compound & system & theory & remark & result \\
\hline
the reaction CH3NH* → CH3* + NH* on Mo(321) & - & r²SCAN+rVV10//rev-vdW-DF2 & not checked against measurements & surface reaction energy ΔE, each adsorbate in its own cell -1.09 eV \\
surface step TiI4* + SiH3* → TiI3* + SiH3I* on the Si/Ti-terminated (0001) face of Ti5Si3 & - & r²SCAN+rVV10//rev-vdW-DF2 & this method puts whole depositions too far uphill; run without spin, with rev-vdW-DF2's change with spin added; the program warned about an electronic state; an adsorbate has partly split & surface reaction energy ΔE, each adsorbate in its own cell -0.71 eV \\
elementary step cyclo[C(CH$_2$CH$_3$)CH$_2$CH$_2$CHCHCH]* → cyclo[C(CH$_2$CH$_3$)CH$_2$CHCHCHCH]* + H* on the Ru(0001) surface & - & RPBE//rev-vdW-DF2 & not checked against measurements & surface reaction energy ΔE, each adsorbate in its own cell -0.55 eV \\
cyclo[CH(O)CHCH$_2$CH$_2$CHCH](ads) + O(ads) → cyclo[CH(O)CHCH$_2$CHCHCH](ads) + OH(ads) on Ir(111) & - & rev-vdW-DF2 & not checked against measurements & surface reaction energy ΔE, each adsorbate in its own cell -0.45 eV \\
CCH$_2$CHC(ads) → CCHCHC(ads) + H(ads) on the Rh(211) surface & - & RPBE//rev-vdW-DF2 & not checked against measurements & surface reaction energy ΔE, each adsorbate in its own cell -0.19 eV \\
Si(110) surface with its remaining dangling bonds terminated by H & reaction SiH2Cl* → SiH* + HCl(g) (elimination from an adsorbed fragment; the group's Cl leaves with one of its own H atoms) at two bonded surface atoms (Si-SiH2Cl and Si-H), 1.25 nm² surface cell & RPBE//r²SCAN+rVV10 & not checked against measurements & E$_{rxn}$ to fully separated products 2.50 eV; energy of reaction to the adsorbed products (desorption not included) 2.45 eV; energy required to desorb the gaseous product 0.04 eV \\
dissociation of adsorbed CH$_3$OH into CH$_3$O* and H* on Si-terminated C54 TiSi$_2$(111) & - & optB88-vdW//rev-vdW-DF2 & not checked against measurements & surface reaction energy ΔE, each adsorbate in its own cell -0.85 eV \\
reaction Ta(Cp)* → Ta(cyclo[CCHCHCHCH])* + H* on Si-terminated TaSi2(10-12) & - & rev-vdW-DF2 & this method puts whole depositions too far uphill & surface reaction energy ΔE, each adsorbate in its own cell 0.22 eV \\
the reaction Ti(NH3)Cp2* → TiCp2* + NH3* on N/Ti-terminated TiN(100) & - & optB88-vdW//rev-vdW-DF2 & this method puts whole depositions too far uphill & surface reaction energy ΔE, each adsorbate in its own cell -0.09 eV \\
amorphous HfO$_2$ with 6.7×10¹⁴ OH/cm² & reaction C4H10O3P* + H2O → BuPO3H2 + OH* at a full inhibitor layer of butylphosphonic acid (bound by BuPO3H2 + OH* → PC4H10O3* + H2O; 3.3 per nm²), 1.19 nm² supercell & optB88-vdW//r²SCAN+rVV10 & r2SCAN+rVV10 missed its lab check on layers' densities and losses; one patch of a glass that a learned potential made & ΔE$_{rxn}$ (separated reactants → adsorbed products) -0.08 eV; overall reaction energy, separated reactants to separated products 2.25 eV; energy of desorption of the volatile product 2.32 eV \\
amorphous Al$_2$O$_3$ with 7.2×10¹⁴ OH/cm² & reaction C11H19O2* + H* → Hthd at a full inhibitor layer of 2,2,6,6-tetramethyl-3,5-heptanedione (enol) (bound by Hthd + OH* → C11H19O2* + H2O; 1.8 per nm²), 1.11 nm² supercell & HSE06-D3(BJ)//r²SCAN+rVV10 & r2SCAN+rVV10 missed its lab check on layers' densities and losses; one patch of a glass that a learned potential made; the slab has a lower form & ΔE$_{rxn}$ (adsorbed products) 1.38 eV; E$_{rxn}$, separated final state 2.77 eV; energy of desorption of the volatile product 1.40 eV \\
reaction cyclo[CH$_2$CH$_2$CH$_2$CHCH]* → cyclo[CH$_2$CH$_2$CHCHCH]* + H* on Al-terminated Al$_3$Ta(110) & - & rev-vdW-DF2 & not checked against measurements & surface reaction energy ΔE, each adsorbate in its own cell 0.20 eV \\